DFT results

r2SCAN gives the (11-20) surface plane of MgPbSSe (P-6m2, #187) (6.0 Å film) an electron affinity of 4.21 eV.
r2SCAN gives the (11-20) surface plane of LiSrP (P-6m2, #187) (8.5 Å film) an electron affinity of 2.20 eV.
HSE06 predicts that the (11-20) surface plane of layered LiRhO2 (6.1 Å film) has an electron affinity of 3.85 eV.
r2SCAN predicts that the (100) surface plane of MgZnSe2 (Pmn2_1, #31) (6.1 Å film) has an electron affinity of 3.22 eV.